## Bi$_7$CuSb$_{24}$Se$_{48}$ in Cm, No. 8
r2SCAN+rVV10 results
remark: the magnetic order is undecided
maximum local moment m$_{max}$: 0.12 μ_B
spontaneous magnetization: 0.00 T
unsigned degree of spin polarisation at E$_F$: 3 %
lowest energy among non-FM spin configurations, referenced to FM: 2 meV per magnetic atom

## YRuGa$_3$ in Pm-3m, No. 221
r2SCAN results
atomic volume: 17.4 A^3/atom

## Ta$_2$PdS$_6$ in C2/m, No. 12
r2SCAN+rVV10 results
monolayer ionization potential: 5.69 eV
vacuum level offset ΔE$_{vac}$ between the two sides of an isolated layer: 0.00 eV
calculated bulk-to-monolayer band-gap widening: 0.00 eV
2D magnetization M$_{2D}$ of a freestanding layer: 0 μB per nm²
exfoliation energy: 22.4 meV/Å^2

## Au$_7$Zn in Fm-3m, No. 225, $\mathrm{Vac_{Zn}}^{0}$ center, Zn-rich
r2SCAN results
E$_f$: 0.81 eV

## Ce$_7$Ti$_4$O$_6$Se$_{12}$ in Cm, No. 8, (201) surface
RPBE results
ΔE_H (RPBE): 0.03 eV

## Ca3GaN3 in P63/m, C on N's site
the study of a defect (r2SCAN+rVV10, against HSE06's band edges) results
ΔE$_f$ of the defect at midgap under optimal growth conditions for its formation: 2.38 eV

## diopside (calcium magnesium disilicate)
r2SCAN results
total magnetic moment per atom: 0.00 Bohr magnetons per atom

## K$_2$Dy$_4$Cu$_4$Se$_9$ in C2/m, No. 12, (100) surface
r2SCAN results
surface energy: 0.44 J/m^2

## Y$_4$BiIn$_3$(AsO$_4$)$_8$ in I-42m, No. 121
a fit to the RPA's screening (on r2SCAN's bands) results
inverse screening length: 1.36 Å⁻¹

## Sb$_2$TeS$_2$ in Pnma, No. 62
r2SCAN+rVV10 results
hydrogenic acceptor ionization energy E$_A$: 5.8 meV
effective acceptor Bohr radius a$_A$: 24.7 Å
hydrogenic donor ionization energy E$_D$: 2.1 meV
orbit radius of a donor electron in the hydrogenic model: 67.2 Å
static dielectric constant for point-charge screening: 53.1

## Mg2Cd2TeSe3 in C2, (101) surface
r2SCAN+rVV10 results
surface energy: 0.50 J/m^2

## Pd$_6$Te in R-3m, No. 166
r2SCAN results
total magnetic moment per atom: 0.00 Bohr magnetons per atom

## ordered ZnSe$_{0.5}$S$_{0.5}$ in P-4m2, No. 115
r2SCAN results
mass density: 4.76 g/cm3
decomposition energy (negative if stable): 10 meV/atom
cohesive energy per atom: 3.00 eV/atom

## ordered AlSb$_{0.5}$P$_{0.5}$ in P-4m2, No. 115
r2SCAN results
electronic part of the relative permittivity at the r²SCAN level: 8.93

## Nb$_4$N$_5$ in I4/m, No. 87
r2SCAN+rVV10 results
mass density: 7.28 g/cm3
decomposition energy (negative if stable): 29 meV/atom
cohesive energy per atom: 6.97 eV/atom
density of states at the Fermi level: 0.19 per eV per atom

## CdIn$_2$GeN$_4$ in Pmn2$_1$, No. 31
r2SCAN results
bulk modulus K: 150 GPa

## DyAl3 in Pm-3m
r2SCAN results
shear modulus: 73 GPa
E: 169 GPa

## TiIrZn in P6$_3$/mmc, No. 194, (11-24) surface
r2SCAN results
surface energy: 1.73 J/m^2

## MgTi$_5$Ga$_3$ in P6$_3$/mcm, No. 193, (10-10) surface
RPBE results
ΔE_H (RPBE): -1.15 eV
DFT-RPBE OH adsorption energy: -2.34 eV
RPBE adsorption energy of H relative to that of OH: 1.19 eV

## SrNb$_8$O$_{14}$ in Pbam, No. 55, $\mathrm{N_{i}}$ center
PBEsol results
ΔV$_{rel}$(N_i): 5.4 Å3
total magnetic moment of the cell with one extra N atom relative to the pristine cell: 0.00 μ_B

## Mg$_2$HgTe$_3$ in Cc, No. 9
r2SCAN+rVV10 results
hydrogenic donor ionization energy E$_D$: 22.7 meV
orbit radius of a donor electron in the hydrogenic model: 30.3 Å
static dielectric constant for point-charge screening: 10.6

## Na$_3$Ti$_2$Si$_2$O$_8$(PO$_4$) in Cc, No. 9
r2SCAN+rVV10 results
total magnetic moment per atom: 0.00 Bohr magnetons per atom

## ordered Hf$_{0.2}$Zr$_{0.8}$C in I4/mmm, No. 139
r2SCAN results
shear modulus: 176 GPa
E: 422 GPa

## PrPt$_2$Si in Pnma, No. 62
r2SCAN results
atomic volume: 18.7 A^3/atom